According to r2SCAN with HSE06 band edges, the Sr_Ag defect in AgCd2AlO4 in I-42m (atomic chemical potentials pinned by the products of host decomposition) has a defect formation energy of the +1 charge state for EF at the valence band edge of -0.67 eV and a defect formation energy of the 0 charge state for EF at the valence band edge of 0.67 eV.
At the r2SCAN level, Sr3GeO5 in P4/ncc shows a NN Ge–O separation of 1.76 Å and a NN Sr–O separation of 2.44 Å.